Simulation summary

Cs$_4$Ce$_3$NdS$_8$ (R$\bar{3}$m) by r²SCAN+rVV10 -> volume 31.3 Å³/atom
CoMnFeS$_4$ (P4$_1$22) by r²SCAN -> volume 17.1 Å³/atom
Ca$_5$MgNi$_4$ (C2/m) by r²SCAN -> volume 25.1 Å³/atom
Ti$_7$Bi$_2$ (P$\bar{6}$2m) by r²SCAN -> volume 19.4 Å³/atom
Rb$_3$SrPu$_2$O$_9$ (Cm) by r²SCAN+U -> volume 16.8 Å³/atom
ordered Ba$_{0.1}$Sr$_{0.4}$Ca$_{0.5}$ (P4/mmm) by r²SCAN -> volume 50.5 Å³/atom
RbEuBr$_3$ (I4/mcm) by r²SCAN+rVV10 -> volume 37.8 Å³/atom
Y$_5$Cu$_2$Au (I4/mcm) by r²SCAN -> volume 24.6 Å³/atom